{"formula": "HfZrO4", "sg": "P-1", "case": "Ce on Zr's site, an ordered alloy", "xc": "hybrid DFT (HSE06)", "remark": "not checked against measurements", "300 K emission peak width (FWHM) for capture of a VBM hole by the -1 charge state [eV]": 0.72}
{"formula": "tetragonal ordered Mg0.5Zn0.5Se", "sg": "#115", "case": "platinum incorporated on the magnesium sublattice (Pt_Mg), ordered alloy", "xc": "DD-RSH-CAM", "300 K emission peak width (FWHM) for capture of a VBM hole by the -1 charge state [eV]": 0.52}
{"formula": "rhombohedral ordered PbZr0.5Ti0.5O3", "sg": "#160", "case": "silver interstitial defect (Ag_i)", "xc": "hybrid DFT (HSE06)", "remark": "a lower state may be missing; this method missed its lab check on levels", "emission FWHM at 300 K for electron capture in charge state +2 [eV]": 0.66}
{"formula": "cubic ordered Mg0.75Cd0.25Te", "sg": "#215", "case": "boron incorporated on the tellurium sublattice (B_Te), ordered alloy", "xc": "DD-RSH-CAM", "300 K emission peak width (FWHM) for capture of a VBM hole by the -1 charge state [eV]": 0.40}
{"formula": "monoclinic ZrO2", "sg": "P21/c", "case": "interstitial Ti", "xc": "DD-RSH-CAM", "remark": "a lower state may be missing; this method missed its lab check on levels", "emission FWHM at 300 K for electron capture in charge state +4 [eV]": 0.75}
{"formula": "t-HfO2", "case": "cobalt incorporated on the hafnium sublattice (Co_Hf)", "xc": "hybrid DFT (HSE06)", "remark": "this method missed its lab check on levels", "emission FWHM at 300 K for electron capture in charge state -1 [eV]": 0.72}
{"formula": "orthorhombic ordered Mg0.5Zn0.5O", "sg": "#26", "case": "tantalum incorporated on the magnesium sublattice (Ta_Mg), ordered alloy", "xc": "hybrid DFT (HSE06)", "300 K emission peak width (FWHM) for capture of a VBM hole by the +2 charge state [eV]": 0.75}
{"formula": "cubic ordered In0.25Al0.75As", "sg": "#215", "case": "tantalum incorporated on the indium sublattice (Ta_In), ordered alloy", "xc": "DD-RSH-CAM", "emission FWHM at 300 K for electron capture in charge state +1 [eV]": 0.21}
{"formula": "CuAu-ordered Ga0.5Al0.5As", "sg": "#115", "case": "vanadium incorporated on the aluminum sublattice, ordered alloy", "xc": "hybrid DFT (HSE06)", "remark": "this method missed its lab check on levels", "300 K emission peak width (FWHM) for capture of a VBM hole by the -1 charge state [eV]": 0.24}
{"formula": "InAl3P4", "sg": "P-43m", "case": "Bi on Al's site, an ordered alloy", "xc": "DD-RSH-CAM", "300 K emission peak width (FWHM) for capture of a VBM hole by the 0 charge state [eV]": 0.24}
{"formula": "rutile GeO2", "sg": "P42/mnm", "case": "interstitial Pd", "xc": "DD-RSH-CAM", "remark": "a lower state may be missing; this method missed its lab check on levels", "emission FWHM at 300 K for electron capture in charge state +3 [eV]": 0.76}
{"formula": "2H-MoTe2", "sg": "P63/mmc", "case": "Li on Mo's site", "xc": "DD-RSH-CAM", "emission FWHM at 300 K for electron capture in charge state 0 [eV]": 0.18}
{"formula": "luzonite Ga0.75Al0.25As", "case": "copper incorporated on the aluminum sublattice (Cu_Al), ordered alloy", "xc": "hybrid DFT (HSE06)", "remark": "this method missed its lab check on levels", "emission FWHM at 300 K for electron capture in charge state -1 [eV]": 0.22}
{"formula": "Ga3AlP4", "sg": "P-43m", "case": "interstitial Ta, an ordered alloy", "xc": "hybrid DFT (HSE06)", "remark": "a lower state may be missing; this method missed its lab check on levels", "emission FWHM at 300 K for electron capture in charge state +2 [eV]": 0.22}
{"formula": "cubic ordered ZnSe0.25S0.75", "sg": "#215", "case": "lead incorporated on the zinc sublattice (Pb_Zn), ordered alloy", "xc": "DD-RSH-CAM", "emission FWHM at 300 K for electron capture in charge state +1 [eV]": 0.41}
{"formula": "rhombohedral YOF", "sg": "#166", "case": "selenium incorporated on the oxygen sublattice (Se_O)", "xc": "hybrid DFT (HSE06)", "remark": "a charge may not be stable; the carriers may be the host's own", "300 K emission peak width (FWHM) for capture of a VBM hole by the -1 charge state [eV]": 0.67}
{"formula": "zircon-type HfSiO4", "case": "rhenium incorporated on the hafnium sublattice (Re_Hf)", "xc": "DD-RSH-CAM", "emission FWHM at 300 K for electron capture in charge state +1 [eV]": 0.93}
{"formula": "MgAl2O4 spinel", "sg": "Fd-3m", "case": "Zn on Al's site", "xc": "hybrid DFT (HSE06)", "remark": "a lower state may be missing; not checked against measurements", "emission FWHM at 300 K for electron capture in charge state 0 [eV]": 0.66}
{"formula": "2H-MoSe2", "case": "manganese incorporated on the molybdenum sublattice (Mn_Mo)", "xc": "DD-RSH-CAM", "remark": "a charge may not be stable; this method missed its lab check on levels", "emission FWHM at 300 K for electron capture in charge state 0 [eV]": 0.18}
{"formula": "cubic ordered Mg0.125Zn0.875Se", "sg": "#216", "case": "rhenium incorporated on the zinc sublattice (Re_Zn), atomically ordered alloy, substitution at the 4b Wyckoff site, 4 neighbouring Se atoms, average site–Se distance 2.47 Å", "xc": "hybrid DFT (HSE06)", "emission FWHM at 300 K for electron capture in charge state +2 [eV]": 0.26}
{"formula": "ZrSiO4", "sg": "I41/amd", "case": "Ta on Zr's site", "xc": "hybrid DFT (HSE06)", "remark": "this method missed its lab check on levels", "300 K emission peak width (FWHM) for capture of a VBM hole by the 0 charge state [eV]": 0.72}
{"formula": "tetragonal ordered AlSb0.5As0.5", "sg": "#115", "case": "titanium incorporated on the aluminum sublattice (Ti_Al), ordered alloy", "xc": "hybrid DFT (HSE06)", "remark": "this method missed its lab check on levels", "emission FWHM at 300 K for electron capture in charge state +1 [eV]": 0.22}
{"formula": "hexagonal La2O3", "case": "gold incorporated on the lanthanum sublattice (Au_La)", "xc": "hybrid DFT (HSE06)", "remark": "the carriers may be the host's own; a charge may not be stable", "emission FWHM at 300 K for electron capture in charge state +3 [eV]": 0.84}
{"formula": "monoclinic YAl3N4", "sg": "#8", "case": "rhodium incorporated on the yttrium sublattice (Rh_Y), ordered alloy", "xc": "DD-RSH-CAM", "emission FWHM at 300 K for electron capture in charge state +1 [eV]": 0.62}